Within DD-RSH-CAM, a Ta interstitial defect (Taᵢ) in zircon (ZrSiO₄) (remark: this charge state isn't settled) is found to have a distance from the Ta atom to its nearest neighbour, O (charge +5) of 1.81 Å, a distance from the Ta atom to its nearest neighbour, O (charge +4) of 1.94 Å, a distance from the Ta atom to its nearest neighbour, O (charge +3) of 2.00 Å, a distance from the Ta atom to its nearest neighbour, O (charge +2) of 2.07 Å, a distance from the Ta atom to its nearest neighbour, O (charge +1) of 2.12 Å and a distance from the Ta atom to its nearest neighbour, O (charge 0) of 2.16 Å.